First-principles data

[DFT-HSE06] orthorhombic ordered Mg0.5Zn0.5O (100) surface in Pmma, 14.8 Å thick film: electron affinity = 2.0 eV
[r²SCAN+D3(BJ)-ATM] monoclinic Zn3Cd2Mg3Se8 in Pm, Ga at the Zn position (site 2 of 3), 1 of 6 replaced (remark: doubtful: the moment doesn't fit the electron count, so bands are partly filled on this k-mesh): net spin moment of the cell = 0.667 μB, largest spin moment on one atom = 0.171 μB
[DFT-HSE06] triclinic Tl2Cd4Ag2S7Cl in P1, middle one of the dopant pairs: calculated widest gap near the Fermi level = 1.224 eV, calculated gap between filled and empty levels = 1.224 eV
[r²SCAN+D4] C3N in Cmmm, neutral C vacancy (site 1 of 2), 32-atom cell: calculated widest gap near the Fermi level = 0.353 eV, calculated gap between filled and empty levels = 0.353 eV
[r²SCAN+rVV10] hexagonal Ni3Ta (10-10) surface in P6_3/mmc, 8.8 Å thick film: density of states within about 0.2 eV of the Fermi level = 0.452 states/eV per atom
[r²SCAN+D3(BJ)] trigonal InYSe3 in P3m1, Te at the Se position (next to 1 In), 1 of 27 replaced: substitution energy = 0.9 eV
[rVV10] Zr3TaSe8 in R-3m: density of states within about 0.4 eV of the Fermi level = 0.334 states/eV per atom
[DFT-HSE06] In4Eu, (110)-oriented film, thickness of about 9 Å, with substitution of the outermost In by Tl: work function = 3.5 eV
[DFT-PBEsol] Hf6MnZn5 in Immm: calculated band gap = 0.0 eV
[DFT-r2SCAN] monoclinic Ni4PdFe (100) surface in C2/m, 7.5 Å thick film: work function = 4.3 eV
[BLYP] Hf2RuRh in P4/mmm, (110) surface, 9.1 Å film: surface energy = 1.4 J/m2
[DFT-r2SCAN] orthorhombic CuPd3Fe (100) surface in Cmcm, 7.8 Å thick film: largest spin moment on one atom = 3.596 μB
[DFT-r2SCAN] VO, (11-20)-oriented film, thickness of about 9 Å, with substitution of the outermost O by S (remark: doubtful: the cells may be in different spin or electronic states, so their differences needn't come from the stated change): density of states within about 0.2 eV of the Fermi level = 0.666 states/eV per atom
[DFT-HSE06] trigonal SnGe2SSe2 in P3m1: calculated widest gap near the Fermi level = 0.433 eV, calculated gap between filled and empty levels = 0.433 eV
[r²SCAN+rVV10] trigonal ordered Sn0.8Ge0.2Se2 in P-3m1, neutral interstitial Li, 45-atom supercell, elemental reference states (remark: doubtful: it includes the strain energy of another functional's geometry): formation energy = -1.8 eV
[DFT (LDA)] Mg2YNi in Cmcm, (110) surface, 11.1 Å film: work function = 3.7 eV
[MACE-MPA-0 (machine-learned potential)] rhombohedral CaGe2P2 in R-3m, neutral interstitial Ar, 35-atom supercell, elemental reference states (remark: doubtful: it includes the strain energy of another functional's geometry): formation energy = 3.3 eV
[DFT-r2SCAN] Mo2Ir3Co3 in P-6m2, Ru substituting for Co, 1 in 9: density of states within about 0.4 eV of the Fermi level = 0.600 states/eV per atom, spin polarisation near the Fermi level = -7.40 %, net spin moment of the cell = 9.696 μB, largest spin moment on one atom = 1.539 μB
[PET-OMAD-S (machine-learned potential)] SrRhSn in P4/nmm, (100) surface, 6.7 Å film: surface energy = 0.7 J/m2
[DFT-PBEsol] rhombohedral HgSiO3 in R-3c: calculated band gap = 1.2 eV
[DFT-PBEsol] orthorhombic Al2IrLa (001) surface in Cmcm, 11.0 Å thick film: work function = 3.8 eV
[TM] 4H-Ge in P6_3/mmc, Ir at a substitutional site (site 2 of 2), 1 of 32 replaced (remark: doubtful: it includes the strain energy of another functional's geometry): substitution energy = 1.2 eV
[DFT-r2SCAN] orthorhombic Al3Au2PtZr2Hf in Amm2: volume = 18 Å³/atom
[DFT (LDA)] tetragonal MoBaO4 (remark: doubtful: it includes the strain energy of another functional's geometry): formation energy = -2.9 eV/atom; vs experiment: formation enthalpy = -1548 kJ/mol
[MACE-MPA-0 (machine-learned potential)] La3Ir7Rh2 in R-3m: lowest optical phonon at the zone centre (negative if imaginary) = 36.45 cm⁻¹
[GW (G0W0@PBE)] Ba3HfSn2O9 in P-3m1: calculated widest gap near the Fermi level = 4.131 eV, calculated gap between filled and empty levels = 4.131 eV
[DFT-r2SCAN] trigonal Zr3C2N (10-10) surface in P-3m1, 11.4 Å thick film: mean distance to the nearest neighbour = 2.202 Å, distance between the film's outermost nuclei = 10.05 Å, shortest distance between two atoms = 2.068 Å
[DFT-PBEsol] rhombohedral AgBC4PN3 in R3m: shear modulus (Hill average) = 4.00 GPa, Young's modulus (Hill average) = 11.63 GPa, highest zone-centre vibration of the computed cell = 2295 cm⁻¹, Poisson's ratio (Hill average) = 0.454, longitudinal speed of sound in a polycrystal = 4.879 km/s, transverse speed of sound in a polycrystal = 1.416 km/s
[DFT-r2SCAN] tetragonal SnIn2AgAu2 in P-4m2: volume = 23 Å³/atom
[r²SCAN+SOC] monoclinic Bi3Sc6Te2S in C2/m: density of states within about 0.4 eV of the Fermi level = 0.538 states/eV per atom
[DFT-r2SCAN] CsCl-type AuSc (110) surface, 14.2 Å thick film: distance between the film's outermost nuclei = 12.12 Å
[DFT-r2SCAN] monoclinic AlGaBAs3 in Pm: lattice constant a = 6.654 Å, lattice constant b = 3.785 Å, lattice constant c = 9.332 Å